strontium nitride fluoride(11-20) slab (R-3m, no. 166), 7.6 Å slab by DFT-HSE06 => computed lowest direct bandgap 1.225 eV
diaspore (HAlO₂) (Pnma, no. 62), (1 1 0)-oriented surface, 6.9 Å slab by r²SCAN+rVV10 => CBM depth below vacuum 2.5 eV
NbWS₄ (Pm, no. 6), isolated sheet, layer count 2 by PBE+D3(BJ) => mean nearest-neighbour distance 2.419 angstrom, separation of the outermost nuclei along the surface normal 9.082 angstrom, mean interlayer distance 5.916 angstrom
Cr₂Si₂Te₅S, isolated sheet by DFT (LDA) => maximum atom-resolved spin moment 3.499 μ_B